Calculated properties

formula & symmetry & method & electronic DOS in a window of about ±0.2 eV centered on the Fermi energy [states/eV per atom] & modulus of rigidity (Hill average) [GPa] & Young's modulus (Voigt–Reuss–Hill average) [GPa] & C11 [GPa] & C12 [GPa] & C13 [GPa] \\
\hline
Co₆WNb & P6̄m2, #187 & r2SCAN & 0.896 & 145.4 & 373.0 & 489.0 & 194.4 & 166.9 \\